Calculated properties

r2SCAN meta-GGA predicts that the (010) surface of Mn22RuB6 (Cm) has a surface energy of 2.39 J/m2.